{"formula": "CsTiSSe", "sg": "Pmm2", "xc": "r2SCAN", "D(E) averaged from about 0.2 eV below to about 0.2 eV above E_F [states/eV per atom]": 0.282, "average Fermi velocity [10⁵ m/s]": 1.161, "spin polarization ratio near the Fermi energy [%]": 98.86, "maximum spin magnetic moment on a single atom [Bohr magnetons]": 0.782}
{"formula": "Cu2NF", "sg": "P-4m2", "xc": "PBEsol", "D(E) averaged from about 0.2 eV below to about 0.2 eV above E_F [states/eV per atom]": 0.336, "average Fermi velocity [10⁵ m/s]": 3.435}
{"formula": "rock-salt TiN", "sg": "Fm-3m", "case": "-0.5% uniaxial strain along [001]", "xc": "r2SCAN", "D(E) averaged from about 0.2 eV below to about 0.2 eV above E_F [states/eV per atom]": 0.409, "average Fermi velocity [10⁵ m/s]": 7.274, "strain energy [meV per atom]": 0.422, "axial stress under uniaxial loading (tensile positive) [GPa]": -2.709}
{"formula": "Li2Ni3Ga", "sg": "R-3m", "case": "(10-10) in-plane biaxial strain of -1%", "xc": "PBEsol", "D(E) averaged from about 0.2 eV below to about 0.2 eV above E_F [states/eV per atom]": 0.591, "strain energy [meV per atom]": 1.757, "mean biaxial stress (tension positive) [GPa]": -2.135}
{"formula": "HfNb2CN2", "sg": "P-3m1", "case": "in the TiNb2CN2 lattice", "xc": "LDA (VWN)", "D(E) averaged from about 0.2 eV below to about 0.2 eV above E_F [states/eV per atom]": 0.343}
{"formula": "TaMoSe2Te2", "sg": "P3m1", "case": "-1.2% biaxial strain in the (0001) plane", "xc": "LDA", "D(E) averaged from about 0.2 eV below to about 0.2 eV above E_F [states/eV per atom]": 0.550, "strain energy [meV per atom]": 4.216, "mean biaxial stress (tension positive) [GPa]": -2.444}
{"formula": "GeCdSeTe", "sg": "P-6m2", "case": "on the lattice of GeZnSeTe", "xc": "rev-vdW-DF2", "D(E) averaged from about 0.2 eV below to about 0.2 eV above E_F [states/eV per atom]": 0.575}
{"formula": "NiFe", "sg": "C2/m", "case": "(001) in-plane biaxial strain of +0.75%", "xc": "PBEsol", "D(E) averaged from about 0.2 eV below to about 0.2 eV above E_F [states/eV per atom]": 0.858, "average Fermi velocity [10⁵ m/s]": 3.006, "spin polarization ratio near the Fermi energy [%]": -59.38, "maximum spin magnetic moment on a single atom [Bohr magnetons]": 2.542, "strain energy [meV per atom]": 1.132, "mean biaxial stress (tension positive) [GPa]": 2.330, "observed": "unstrained Fe0.5Ni0.5 (alloy, Fm-3m): ordered moment 2.54 μB (single crystal, for Fe, 300 K, disordered, neutron scattering)"}
{"formula": "Ti3MoCN", "sg": "Imm2", "case": "uniaxially strained by -3% along [010]", "xc": "PBEsol", "D(E) averaged from about 0.2 eV below to about 0.2 eV above E_F [states/eV per atom]": 0.569, "strain energy [meV per atom]": 12.81, "axial stress under uniaxial loading (tensile positive) [GPa]": -10.62}
{"formula": "CSi5", "sg": "I-4m2", "xc": "LAK", "remark": "doubtful", "D(E) averaged from about 0.2 eV below to about 0.2 eV above E_F [states/eV per atom]": 0.018}
{"formula": "Pt2SnSi", "sg": "Pmn2_1", "case": "(001) in-plane biaxial strain of -1%", "xc": "PBEsol", "D(E) averaged from about 0.2 eV below to about 0.2 eV above E_F [states/eV per atom]": 0.275, "mean biaxial stress (tension positive) [GPa]": -2.466}
{"formula": "NbSnSe2Te2", "sg": "P2/m", "xc": "rev-vdW-DF2", "D(E) averaged from about 0.2 eV below to about 0.2 eV above E_F [states/eV per atom]": 0.406}
{"formula": "PdNiGe2", "sg": "P21/m", "case": "-1.5% uniaxial strain along [010]", "xc": "PBEsol", "D(E) averaged from about 0.2 eV below to about 0.2 eV above E_F [states/eV per atom]": 0.353, "axial stress under uniaxial loading (tensile positive) [GPa]": -1.208}
{"formula": "Ge2Au2Te5", "sg": "P-3m1", "xc": "RPBE", "remark": "doubtful", "D(E) averaged from about 0.2 eV below to about 0.2 eV above E_F [states/eV per atom]": 0.394}
{"formula": "CoFe", "sg": "Pm-3m", "case": "uniaxially strained by +3% along [111]", "xc": "PBEsol", "D(E) averaged from about 0.2 eV below to about 0.2 eV above E_F [states/eV per atom]": 0.752, "spin polarization ratio near the Fermi energy [%]": -63.18, "maximum spin magnetic moment on a single atom [Bohr magnetons]": 2.712, "strain energy [meV per atom]": 9.554, "axial stress under uniaxial loading (tensile positive) [GPa]": 9.323, "observed": "unstrained CoFe (Pm-3m): ordered moment 2.9 μB (for Fe, ordered alloy, neutron diffraction and magnetometer)"}
{"formula": "TiVSiGe", "sg": "Pmm2", "xc": "PBE", "D(E) averaged from about 0.2 eV below to about 0.2 eV above E_F [states/eV per atom]": 0.661}